rev-vdW-DF2 predicts that Si3H8 on Si-terminated TaSi2(10-12) with 7.9 preadsorbed CH3O per nm² (in-plane cell area 1.53 nm²) (remark: this method missed its lab check on clean surfaces; the surface itself rearranges; the layer rearranges into a lower form than its reference; an adsorbed state may be short-lived; it may split as it lands; the layer has a lower arrangement that the search missed; the search may have missed a lower arrangement of the layer; may include a further rebuilding of the surface; the clean surface was searched harder than the layer; it binds differently on the clean surface) has an E_ads − E_ads(clean surface), positive if weaker of 0.77 eV.